First-principles data

Formula	Space group	System	Theory	Remark	Result
cubic RhAl	#221	titanium incorporated on the rhodium sublattice	DFT (r2SCAN)	-	Bader charge on Ti 0.86 e; magnetic moment on the Ti atom 1.32 Bohr magnetons; relaxation volume ΔV_rel 5.4 Å³; d_min(Ti-Al) 2.64 Å; d_min(Ti-Rh) 2.98 Å
bare C54-TiSi2(001)	-	surface Ti atom (bonded to 8 Si, and to Se of the adsorbate; level with the adsorbate-free surface's top heavy atom) beside intact adsorbed H2Se, coverage 0.64 per nm²	r2SCAN on r2SCAN+rVV10 geometries	the thin slab distorts; the surface is metastable, as it has a lower form; at best metastable, as a reacted form is lower	ground-state QTAIM charge of Ti 1.25 e; final-state partial charge on Ti from Bader analysis, including the charge of the core hole 0.85 e
clean TiN(100) slab	-	surface Ti atom (bonded to H and 5 N; 0.1 Å above the adsorbate-free surface's top heavy atom) beside the adsorbed product of the step MeOH → OMe* + H* (MeOH dissociates at a bond to H), adsorbed at an areal density of 0.86/nm²	r2SCAN on r2SCAN+rVV10 geometries	the program warned about the relaxation's electronic state; the product may have lower forms	ground-state QTAIM charge of Ti 1.89 e; final-state partial charge on Ti from Bader analysis, including the charge of the core hole 1.50 e
Ti_i in a-SiN:H ([H] = 20 at.%)	-	charge state q = +1, arithmetic mean over cells	DFT (r2SCAN)	the glass is a bond-switching model; charge or spin leaves the guest in some cells	Bader charge of Ti at the transition state of migration 1.53 e; net spin moment at the migration saddle point 1 Bohr magnetons; closest-atom distance from Ti in the transition-state configuration for migration 1.97 Å; E_strain(TS) of the amorphous host, migration 4.36 eV